## BeZn3O4 [I-42m], pressurized to 2.5 GPa
HSE06 results
remark: without LO-TO splitting
highest Γ-point phonon frequency: 685 cm-1